crystal	symmetry	theory	bulk modulus B_0 [GPa]
BeNbZr₂B₅	Amm2, No. 38	r²SCAN	238
MgSc₂B₆	Pbam, No. 55	r²SCAN	177
ordered In₂Te₃.₅Se₁.₅	Pm, No. 6	r2SCAN+rVV10	20
NaSbSeS	Cc, No. 9	r2SCAN+rVV10	21
CdZnO2	Pmn21	r²SCAN	118
LaY3Sb4	Pm-3m	r²SCAN	61
Mn₉Nd₇O₂₈	Pm, No. 6	r2SCAN+U	187
Li2Ni6RhH9	P-3m1	r²SCAN	140